Computed values

gaseous RuH(hfac)(CO)2⁺, doublet, cation of: dicarbonyl(hexafluoroacetylacetonato)hydridoruthenium
functional: ωB97X-D3(BJ)
Ru Hirshfeld charge: 0.57 e
Hirshfeld charge of the monatomic H ligand on the Ru center: 0.03 e
Hirshfeld charge on the hfac ligand: 0.01 e
Hirshfeld charge per carbonyl ligand: 0.19 e
Hirshfeld ρs(Ru): 0.80
spin population (Hirshfeld) of the terminal hydrogen attached to the central ruthenium: 0.00